Calculated properties

Ge3Si in C2, Ga substituting for Si (next to 3 Ge and 1 Si), 1 in 6
functional: HSE06
ΔE<sub>sub</sub>: 0.53 eV